{"formula": "the reaction Al(CH3)(Cp)* → Al(CH3)* + (Cp)* on Al-terminated D023-ZrAl3(110)", "xc": "optB88-vdW//rev-vdW-DF2", "remark": "this method puts whole depositions too far uphill", "reaction energy for separately adsorbed reactants and products [eV]": -0.24}
{"formula": "elementary step SiFN(CH3)2* + * → SiN(CH3)2* + F* on Mo5Si3(110) with Si termination", "xc": "RPBE//rev-vdW-DF2", "remark": "not checked against measurements", "reaction energy for separately adsorbed reactants and products [eV]": 0.11}
{"formula": "dissociation of adsorbed cyclo[CH(O)CHCHCHCH] into adsorbed Cp and O on Ir(100)", "xc": "rev-vdW-DF2", "remark": "not checked against measurements", "reaction energy for separately adsorbed reactants and products [eV]": -0.77}
{"formula": "CH3CH2OH* dissociating into CH2CH2OH* and H* on Mo (110) precovered with 1.1 methylbenzene per square nanometre", "case": "1.75 nm² surface supercell", "xc": "r2SCAN+rVV10//rev-vdW-DF2", "remark": "not checked against measurements", "reaction energy for separately adsorbed reactants and products [eV]": -0.66}
{"formula": "the reaction Hf(CH3O)(MeCp)2(NH3)* → Hf(CH3O)(MeCp)2* + NH3* on Hf/N-terminated HfN(100)", "xc": "rev-vdW-DF2", "remark": "this method puts whole depositions too far uphill", "reaction energy for separately adsorbed reactants and products [eV]": -0.71}
{"formula": "cleavage of CH3O* into HCHO* and H* on Al/Cu-terminated η2-CuAl(001) (setting with b shortest and a longest)", "xc": "optB88-vdW//rev-vdW-DF2", "remark": "not checked against measurements", "reaction energy for separately adsorbed reactants and products [eV]": 0.26}
{"formula": "dissociation of adsorbed Si3H8 into adsorbed SiH3SiH2SiH2 and H on the Si-terminated C54-TiSi2(111) surface precovered with 4.4 CH3CH(CH3)O/nm²", "case": "1.36 nm² surface supercell", "xc": "RPBE//rev-vdW-DF2", "remark": "not checked against measurements; the surface itself rearranges; the layer rearranges into a lower form than its reference; an adsorbed state may be short-lived; it may split as it lands; the layer rearranges into a higher form than its reference, and a lower one may exist; the layer has a lower arrangement that the search missed; the search may have missed a lower arrangement of the layer", "reaction energy for separately adsorbed reactants and products [eV]": 1.66}
{"formula": "reaction CHCHCHCHCHCH* + O* → CHCHCHCCHCH* + OH* on the Rh(100) surface", "xc": "optB88-vdW//rev-vdW-DF2", "remark": "not checked against measurements", "reaction energy for separately adsorbed reactants and products [eV]": -0.03}
{"formula": "(001) face of tetragonal SrTiO3, SrO-terminated and hydroxylated, with 3.3 OH bridging pairs of Sr and 3.3 lattice OH per nm²", "case": "etch step *Sr + *OH + HF(g) + HF(g) → *Sr-F + HF(g) + H2O(g) (HF turning OH into H2O, with a second HF as the proton's relay, with its F going to Sr), surface unit cell of 1.21 nm²", "xc": "rev-vdW-DF2//r2SCAN+rVV10", "remark": "not checked against measurements; the surface is metastable, as it has a lower form", "ΔE_rxn (separated reactants → separated products, most favourable site found) [eV]": -0.75}
{"formula": "reaction AlCl* → Al* + Cl* on Al/Cu-terminated θ-CuAl2(101)", "xc": "rev-vdW-DF2", "remark": "this method puts whole depositions too far uphill", "reaction energy for separately adsorbed reactants and products [eV]": -0.01}
{"formula": "surface reaction cyclo[CH2CH2CH2CH2CHCH](ads) → cyclo[CH2CH2CH2CHCHCH](ads) + H(ads) on RuAl(110) with mixed Al/Ru termination", "xc": "RPBE//rev-vdW-DF2", "remark": "not checked against measurements", "reaction energy for separately adsorbed reactants and products [eV]": -0.23}
{"formula": "reaction Co(cyclo[CCHCHCHCH])(CO)2* → Co(CO)2* + cyclo[CCHCHCHCH]* on Co/Si-terminated CoSi2(110)", "xc": "rev-vdW-DF2", "remark": "this method puts whole depositions too far uphill", "reaction energy for separately adsorbed reactants and products [eV]": 0.25}
{"formula": "Ru(10-10) + 9.8 F nm⁻² (terrace)", "case": "etch step *RuO2 + *F → RuO2F(g) (the Ru is an adatom, and takes F from the terrace), surface unit cell of 0.92 nm²", "xc": "rev-vdW-DF2//r2SCAN+rVV10", "remark": "not checked against measurements; its electronic state is in doubt; r2SCAN+rVV10's magnetism here may be an artefact; the open-shell product is less sure", "ΔE to the separated products [eV]": 4.03, "ΔE_des of the gaseous product [eV]": 4.02, "ΔE_des of the volatile product from its most stable adsorbed configuration located [eV]": 4.43}
{"formula": "the reaction Pt(C2H5)F5* → Pt(C2H4)F5* + H* on Pt(111)", "xc": "rev-vdW-DF2", "remark": "this method puts whole depositions too far uphill", "reaction energy for separately adsorbed reactants and products [eV]": 0.30}
{"formula": "hydroxylated (101) surface of α-cristobalite SiO2, 4.9 OH nm⁻², all single silanols", "case": "reaction O-GeCl3* + Sb(SiMe3)3 → O-GeCl2(Sb(SiMe3)2)* + SiMe3Cl (ligand swap with a co-reactant; following O-H* + GeCl4 → O-GeCl3* + HCl; the grafted Ge is bonded to one O of the surface), surface cell area 1.63 nm²", "xc": "rev-vdW-DF2//r2SCAN+rVV10", "remark": "not checked against measurements", "reaction energy with both reactants and products at infinite separation [eV]": -1.35, "reaction energy ΔE, separated reactants → separated products, at the most favorable site found [eV]": -1.64, "reaction energy from separated reactants to adsorbed products, before desorption [eV]": -1.95, "energy of desorption of the gaseous product [eV]": 0.60}
{"formula": "bond scission in Ta(CH3O)4(NH3)* to give Ta(CH3O)4* and NH3* on the N-terminated ε-TaN(10-11) slab", "xc": "RPBE//rev-vdW-DF2", "remark": "this method puts whole depositions too far uphill", "reaction energy for separately adsorbed reactants and products [eV]": -1.07}
{"formula": "clean strained-Si (001) surface (2×1, −3.0% in-plane strain)", "case": "reaction Bi (adatom) + Si (top layer) → Bi (top layer) + Si (adatom) (an adatom's exchange into the top layer), surface cell area 2.22 nm²", "xc": "rev-vdW-DF2//r2SCAN+rVV10", "remark": "not checked against measurements", "reaction energy (negative = exothermic) [eV]": -0.04, "reaction energy into the product at the optimal site identified [eV]": -0.13}
{"formula": "elementary step cyclo[CH(SiI3)CHCHCHCH]* → (Cp)* + SiI3* on Ni/Si-terminated (010) NiSi in the b < a < c axis convention", "xc": "optB88-vdW//rev-vdW-DF2", "remark": "not checked against measurements; an adsorbate has partly split", "reaction energy for separately adsorbed reactants and products [eV]": -1.03}
{"formula": "Al(C2H5)2(acac)* → Al(C2H5)2* + acac* over the Al-terminated Ni2Al3(10-11) slab", "case": "acac: acetylacetonate", "xc": "optB88-vdW//rev-vdW-DF2", "remark": "this method puts whole depositions too far uphill", "reaction energy for separately adsorbed reactants and products [eV]": 0.52}
{"formula": "surface reaction SiH2I2* → SiH2I* + I* on silicon-terminated tetragonal MoSi2(112) precovered with 4.0 N(CH3)2/nm²", "case": "1.24 nm² surface supercell", "xc": "rev-vdW-DF2", "remark": "not checked against measurements", "reaction energy for separately adsorbed reactants and products [eV]": -0.76}
{"formula": "AlH(CH3)2* dissociation to Al(CH3)2* and H* on the Al/Co-terminated CoAl(110) surface at a preadsorbed CH3 coverage of 6.6 nm⁻²", "case": "0.91 nm² surface supercell", "xc": "r2SCAN+rVV10//rev-vdW-DF2", "remark": "this method puts whole depositions too far uphill; the layer rearranges into a higher form than its reference, and a lower one may exist; an adsorbed state may be short-lived; the slab's lower magnetic state isn't used", "reaction energy for separately adsorbed reactants and products [eV]": 0.12}
{"formula": "Si0.5Ge0.5(100)-(2×1):Cl (one Cl per dimer atom)", "case": "etch step (*Ge)GeCl3 + Cl2(g) → *GeCl + GeCl4(g) (Cl2 breaking the last Ge-Ge back bond; once the site has reacted with 2 Cl2), Ge site with initial bond lengths Ge–Cl 2.17, 2.17, 2.19 Å and Ge–Ge 2.57 Å, 2.57 Å bond cleaved, 1.22 nm² cell", "xc": "RPBE//r2SCAN+rVV10", "remark": "not checked against measurements; includes the strain of a crowded layer; may include the relief of strain in an etched pit; one random arrangement of the alloy", "E_rxn (non-interacting products minus non-interacting reactants) [eV]": -3.94}
{"formula": "otherwise clean Si(001)-2×1", "case": "reaction GeCl3* → GeCl2* + Cl* (decomposition of an adsorbed fragment; the group's Cl moves to a surface Si atom that is two bonds from its site, and its Ge atom bonds to a surface Si atom that is two bonds from its site) at the two atoms of one dimer (Si-GeCl3 and Si-Cl), 2.36 nm² cell", "xc": "r2SCAN+rVV10", "remark": "not checked against measurements; the surface rearranged as it relaxed", "reaction energy into the product at the optimal site identified [eV]": -1.23}
{"formula": "reaction AlH2(EtCp)* → AlH(EtCp)* + H* on Al-terminated NiAl(100)", "xc": "optB88-vdW//rev-vdW-DF2", "remark": "this method puts whole depositions too far uphill; an adsorbate's ring lies on the surface, and has nearly left its metal", "reaction energy for separately adsorbed reactants and products [eV]": -0.11}